DFT results

- hydroxylated (-111) surface of monoclinic ZrO2, with 4.5 bridging OH groups per nm², reaction O-H* + Ru(tmm)(CO)3 → O-Ru(CO)3(tmm·H)* (Ru(tmm)(CO)3 = tricarbonyl(trimethylenemethane)ruthenium) at a full inhibitor layer of acetic acid (bound by AcOH + OH* → C2H3O2* + H2O; 4.5 per nm²), less one molecule per cell,, supercell area 1.33 nm², p_gas = 10 Pa: transition-state theory on r2SCAN+rVV10 (remark: not checked against measurements; the product can fall back, so it assumes a further step that takes 1 s; with estimated vibrations) log10 of the site-normalised net rate (s⁻¹) at 150 °C, parallel reactions not considered -15.1, log10 of the site-normalised net rate (s⁻¹) at 250 °C, parallel reactions not considered -14.8, log10 of the site-normalised net rate (s⁻¹) at 350 °C, parallel reactions not considered -14.6